Formula; System; Method; Remark; Piezo coefficient d31 [pm/V]; Piezo coefficient d32 [pm/V]; Piezo coefficient d15 [pm/V]; Piezo coefficient d24 [pm/V]
Hf0.5Zr0.5O2 in the polar orthorhombic Pca2_1 structure with Gd replacing 6.25% and Ti replacing 3.12% of the cations, charge-balanced by vacancies on 1.56% of the O sites; σ = 0, Zr15Hf14Gd2TiO63 SQS (one configuration), monodomain, direction 1 = longest axis, direction 3 = +P defined from the fluorite structure; DFT (LDA); "not checked against measurements; uncertain, as one strain is very soft"; -0.1; -2.3; -0.6; 10.4
polar Pca2₁ Hf0.5Zr0.5O2 with cation-site fractions of 9.38% Sc and 9.38% V; σ = 0, Hf13Zr13Sc3V3O64 SQS (one configuration), monodomain, direction 1 = longest axis, direction 3 = +P defined from the fluorite structure; r2SCAN+rVV10; "not checked against measurements; uncertain, as one strain is very soft"; -4.7; -0.6; -30.9; -10.0
polar Pca2₁ HfO2 with cation-site fractions of 9.38% Sc and 9.38% V; σ = 0, Hf26Sc3V3O64 SQS (one configuration), monodomain, direction 1 = longest axis, direction 3 = +P defined from the fluorite structure; hybrid DFT (HSE06); "not checked against measurements; uncertain, as one strain is very soft"; -4.7; -0.7; -13.3; -1.2
polar Pca2₁ ZrO2 containing Eu on 12.5% of cation sites together with compensating O-site vacancies on 3.12% of O sites; σ = 0, Zr28Eu4O62 SQS (one configuration), monodomain, direction 1 = longest axis, direction 3 = +P defined from the fluorite structure; DFT (r2SCAN); "not checked against measurements; a more distorted form of the stress-free polar phase is lower"; -0.1; -2.6; -0.3; 12.1